compound	case	functional	remark	result
gas-phase ligand-exchange reaction NbF5 + GeH4 → NbHF4 + GeH3F	-	PBE0-D3(BJ)//ωB97X-D3(BJ)	not checked against measurements	heat of reaction ΔH at 298 K 108.5 kJ mol⁻¹
gas-phase reaction SnCl2F2 + HF → SnClF3 + HCl	-	PBE0-D3(BJ)//ωB97X-D3(BJ)	-	heat of reaction ΔH at 298 K 39.0 kJ mol⁻¹
the gas-phase reaction MoO2Br2 + Si(OH)3(Si(OH)3) → MoO2(Si(OH)3)Br + SiBr(OH)3	second reactant: a molecular model of an oxygen vacancy, which is an Si-Si bond; surface modeled: silica	PW6B95-D3(BJ)//ωB97X-D3(BJ)	not checked against measurements; a species has a lower, rearranged form	heat of reaction ΔH at 298 K 10.6 kJ mol⁻¹
AlH(CH3)2 + CH3C(O)OH → Al(CH3C(O)O)(CH3)2 + H2 (protonolysis, gas phase)	-	PBE0-D3(BJ)//ωB97X-D3(BJ)	-	heat of reaction ΔH at 298 K -201.6 kJ mol⁻¹
oxidative addition RhCl3(g) + SiHCl3(g) → RhH(SiCl3)Cl3(g)	-	ωB97M-V//ωB97X-D3(BJ)	this method missed its lab check on transition metals' reaction enthalpies; a ground state's spin is unsure; a species has a lower, rearranged form; the bond is only partly broken in the product	heat of reaction ΔH at 298 K -55.1 kJ mol⁻¹; Gibbs free energy change for the reaction at 100 °C and 1 bar 9.1 kJ mol⁻¹; Gibbs free energy change for the reaction at 200 °C and 1 bar 26.7 kJ mol⁻¹; Gibbs free energy change for the reaction at 300 °C and 1 bar 44.1 kJ mol⁻¹; Gibbs free energy change for the reaction at 400 °C and 1 bar 61.3 kJ mol⁻¹
gas-phase reaction GeCl2(NH2)2 + NH3 → GeCl(NH2)3 + HCl	-	PW6B95-D3(BJ)//ωB97X-D3(BJ)	-	heat of reaction ΔH at 298 K 58.9 kJ mol⁻¹
the gas-phase ligand exchange GeH3Cl + SiH4 → GeH4 + SiH3Cl	-	CCSD(T)//ωB97X-D3(BJ)	not checked against measurements	heat of reaction ΔH at 298 K -22.0 kJ mol⁻¹
gas-phase abstraction Ir(acac)(CO)2 + O → Ir(CH3C(O)CHC(CH2)O)(CO)2 + OH	acac: acetylacetonate	ωB97M-V//ωB97X-D3(BJ)	this method missed its lab check on transition metals' reaction enthalpies	heat of reaction ΔH at 298 K -34.8 kJ mol⁻¹; Gibbs free energy change for the reaction at 100 °C and 1 bar -44.3 kJ mol⁻¹; Gibbs free energy change for the reaction at 200 °C and 1 bar -47.3 kJ mol⁻¹; Gibbs free energy change for the reaction at 300 °C and 1 bar -50.5 kJ mol⁻¹; Gibbs free energy change for the reaction at 400 °C and 1 bar -53.8 kJ mol⁻¹
gas-phase oxidative addition Ir(MeCp) + HBr → IrH(MeCp)Br	-	CCSD(T)//ωB97X-D3(BJ)	the same calculation in ωB97M-V missed its lab check on transition metals' reaction enthalpies; strong spin-orbit coupling is left out	heat of reaction ΔH at 298 K -383.6 kJ mol⁻¹
gas-phase reaction SiH3F + H2 → SiH4 + HF	-	CCSD(T)//ωB97X-D3(BJ)	-	heat of reaction ΔH at 298 K 112.5 kJ mol⁻¹
gas-phase reaction MoCl3F + HF → MoCl2F2 + HCl	-	r²SCAN-D4//ωB97X-D3(BJ)	the same calculation in ωB97M-V missed its lab check on transition metals' reaction enthalpies	heat of reaction ΔH at 298 K 11.2 kJ mol⁻¹
the gas-phase abstraction TaH3Cp2 + Cl → TaH2Cp2 + HCl	-	r²SCAN-D4//ωB97X-D3(BJ)	the same calculation in ωB97M-V missed its lab check on transition metals' reaction enthalpies; strong spin-orbit coupling is left out	heat of reaction ΔH at 298 K -168.0 kJ mol⁻¹
oxidative addition RuH2(PF3)3(g) + Si2H6(g) → RuH2(SiH3)2(PF3)3(g)	-	r²SCAN-D4//ωB97X-D3(BJ)	the same calculation in ωB97M-V missed its lab check on transition metals' reaction enthalpies; an atom bridges the metal and another atom in the product; the path may end in a higher isomer of the product	heat of reaction ΔH at 298 K -147.3 kJ mol⁻¹
the gas-phase ligand exchange GeH4 + SiH2I2 → GeH3I + SiH3I	-	ωB97M-V//ωB97X-D3(BJ)	not checked against measurements	heat of reaction ΔH at 298 K 0.6 kJ mol⁻¹; Gibbs free energy change for the reaction at 100 °C and 1 bar -4.1 kJ mol⁻¹; Gibbs free energy change for the reaction at 200 °C and 1 bar -5.6 kJ mol⁻¹; Gibbs free energy change for the reaction at 300 °C and 1 bar -7.1 kJ mol⁻¹; Gibbs free energy change for the reaction at 400 °C and 1 bar -8.7 kJ mol⁻¹
VOCl2 + SiCl4 abstraction channel of the gas-phase VOCl3 + SiCl3 reaction	-	PW6B95-D3(BJ)//ωB97X-D3(BJ)	the same calculation in ωB97M-V missed its lab check on transition metals' reaction enthalpies	heat of reaction ΔH at 298 K -147.0 kJ mol⁻¹
the gas-phase ligand exchange RhCl3 + In(CH3)3 → Rh(CH3)Cl2 + In(CH3)2Cl	-	ωB97M-V//ωB97X-D3(BJ)	not checked against measurements; a ground state's spin is unsure	heat of reaction ΔH at 298 K -152.6 kJ mol⁻¹; Gibbs free energy change for the reaction at 100 °C and 1 bar -154.3 kJ mol⁻¹; Gibbs free energy change for the reaction at 200 °C and 1 bar -155.0 kJ mol⁻¹; Gibbs free energy change for the reaction at 300 °C and 1 bar -155.7 kJ mol⁻¹; Gibbs free energy change for the reaction at 400 °C and 1 bar -156.5 kJ mol⁻¹
insertion reaction Ti(CH3)Cl3 + SiCl2 → Ti(SiCl2CH3)Cl3 in the gas phase	-	PBE0-D3(BJ)//ωB97X-D3(BJ)	the same calculation in ωB97M-V missed its lab check on transition metals' reaction enthalpies	heat of reaction ΔH at 298 K -167.1 kJ mol⁻¹
gas-phase ligand-exchange reaction W(CH3)6 + GeH4 → WH(CH3)5 + GeH3CH3	-	CCSD(T)//ωB97X-D3(BJ)	not checked against measurements	heat of reaction ΔH at 298 K -29.6 kJ mol⁻¹
gas-phase ligand-exchange reaction SiH2I2 + AlI3 → SiHI3 + AlHI2	-	r²SCAN-D4//ωB97X-D3(BJ)	not checked against measurements	heat of reaction ΔH at 298 K 64.5 kJ mol⁻¹
the gas-phase protolysis WO(OH)F3 + H2O → WO(OH)2F2 + HF	-	CCSD(T)//ωB97X-D3(BJ)	the same calculation in ωB97M-V missed its lab check on transition metals' reaction enthalpies	heat of reaction ΔH at 298 K 22.5 kJ mol⁻¹
gas-phase ligand-exchange reaction PtF6 + SiH2Cl2 → PtClF5 + SiH2ClF	-	PBE0-D3(BJ)//ωB97X-D3(BJ)	not checked against measurements; strong spin-orbit coupling is left out	heat of reaction ΔH at 298 K -119.5 kJ mol⁻¹
the gas-phase abstraction Al(CH3)2Cl + Br → Al(CH2)(CH3)Cl + HBr	-	r²SCAN-D4//ωB97X-D3(BJ)	-	heat of reaction ΔH at 298 K 31.9 kJ mol⁻¹
gas-phase ligand exchange Sn(N(CH3)2)4 + AlCl3 → Sn(N(CH3)2)3Cl + Al(N(CH3)2)Cl2	-	PW6B95-D3(BJ)//ωB97X-D3(BJ)	not checked against measurements	heat of reaction ΔH at 298 K -49.7 kJ mol⁻¹
the gas-phase silylation VCl4 + SiH2Cl2 → V(SiHCl2)Cl3 + HCl	-	PBE0-D3(BJ)//ωB97X-D3(BJ)	not checked against measurements	heat of reaction ΔH at 298 K 98.3 kJ mol⁻¹
gas-phase abstraction Ni(Me-amd)2 + OH → Ni(CH3NC(CH2)NCH3)(Me-amd) + H2O	Me-amd: N,N'-dimethylacetamidinate	r²SCAN-D4//ωB97X-D3(BJ)	the same calculation in ωB97M-V missed its lab check on transition metals' reaction enthalpies	heat of reaction ΔH at 298 K -106.4 kJ mol⁻¹
gas-phase reaction Zr(N(CH3)2)4 + Si(NH2)4 → Zr(N(CH3)2)3(NH2) + Si(NH2)3(N(CH3)2)	second reactant: a molecular model of an amino group; surface modeled: silicon nitride	PW6B95-D3(BJ)//ωB97X-D3(BJ)	not checked against measurements	heat of reaction ΔH at 298 K 9.8 kJ mol⁻¹
gas-phase protonolysis Ir(hfac)(CO)2 + HCOOH → Ir(HCOO)(CO)2 + Hhfac	Hhfac: hexafluoroacetylacetone (enol), hfac: hexafluoroacetylacetonate	r²SCAN-D4//ωB97X-D3(BJ)	the same calculation in ωB97M-V missed its lab check on transition metals' reaction enthalpies	heat of reaction ΔH at 298 K 54.0 kJ mol⁻¹
gas-phase ligand exchange Ir(cod)Cp + Al(CH3)3 → Ir(CH3)(cod) + Al(CH3)2Cp	cod: 1,5-cyclooctadiene	PBE0-D3(BJ)//ωB97X-D3(BJ)	not checked against measurements	heat of reaction ΔH at 298 K 169.1 kJ mol⁻¹
the gas-phase ligand exchange NbI5 + SiH(CH3)3 → NbHI4 + SiI(CH3)3	-	r²SCAN-D4//ωB97X-D3(BJ)	not checked against measurements	heat of reaction ΔH at 298 K -14.6 kJ mol⁻¹
gas-phase ligand exchange Ti(N(CH3)2)2Cl2 + Al(CH3)3 → Ti(N(CH3)2)(CH3)Cl2 + Al(N(CH3)2)(CH3)2	-	r²SCAN-D4//ωB97X-D3(BJ)	not checked against measurements	heat of reaction ΔH at 298 K 31.2 kJ mol⁻¹
the gas-phase insertion Sn(CH3)4 + SiF2 → Sn(SiF2CH3)(CH3)3	-	CCSD(T)//ωB97X-D3(BJ)	-	heat of reaction ΔH at 298 K -169.5 kJ mol⁻¹
gas-phase formation of VO(SiCl3)Cl2 and SiCl4 from VOCl3 and Si2Cl6 by silylation	-	PW6B95-D3(BJ)//ωB97X-D3(BJ)	not checked against measurements; a species has a lower, rearranged form	heat of reaction ΔH at 298 K 14.5 kJ mol⁻¹